Simulation summary

Within TASK on r²SCAN+rVV10 geometries, (0001)-oriented wurtzite-type Al0.67Sc0.33N between Ru(0001) electrodes at zero bias (8 cation planes thick, ordered alloy with zigzag chains of the rarer cation, hcp Ru strained to fit the film, abrupt single-domain model, with 1/3 N added for each outermost cation at its top interface, at the bottom electrode) (remark: the same calculation in r2SCAN+rVV10 missed its lab check; includes any change in the interface's bonding) is found to have an electron barrier with polarization pointing away from the electrode minus that with it pointing toward the electrode of -0.30 eV. a shorted capacitor of tetragonal (P4mm) PbZr0.5Ti0.5O3 (001) between Ir(001) electrodes (17 cation planes thick, ending in PbO, ordered alloy, fcc Ir strained to fit the film, abrupt single-domain model) was studied in PBEsol on r²SCAN+rVV10 geometries (remark: the same calculation in r2SCAN+rVV10 missed its lab check; includes any change in the interface's bonding), where its electron barrier with polarization pointing away from the electrode minus that with it pointing toward the electrode equals -0.07 eV.